Formula, Symmetry, Case, Theory, Remark, Result, experimental value
Mn3Fe3Si2B, P-62m, -, r2SCAN, -, largest atomic moment 2.93 μB; magnetisation 1.74 T; size of the spin polarisation at Fermi level 43 %; lead of parallel spins over the best other order 28 meV per magnetic atom, -
monoclinic B2CO6Sb, P21/c, -, r2SCAN+rVV10, -, calculated band gap 2.30 eV, -
hexagonal NV, P-62m, (20-21) surface, r2SCAN, -, work function 4.64 eV, NV (Fm-3m): work function = 3.56 eV
triclinic FeO6RuSr2, P1, (001) surface, r2SCAN, may be polar, surface energy 1.25 J/m2, -
Sr3WP4, Pnma, -, r2SCAN, -, magnetic moment 0.00 μB/atom, -
Pb2HgF6, Cmce, -, r2SCAN, -, formation energy -2.23 eV/atom, -
hexagonal GeMn2Nb4, P6/mmm, -, r2SCAN, -, volume 16.0 Å³/atom, -
triclinic NbO4Zr, P-1, -, r2SCAN, -, formation energy -3.21 eV/atom, -
cubic SiV, P213, -, r2SCAN, -, bulk modulus 189 GPa, -
trigonal H6IrLi3, P-31m, -, r2SCAN, -, volume 10.3 Å³/atom, -
triclinic GeH3N2NaO3Rb4, P-1, -, r2SCAN, -, bulk modulus 26 GPa, -
triclinic NbNi2O6Sc, P-1, -, r2SCAN+U, -, lead of parallel spins over the best other order -86 meV per magnetic atom, -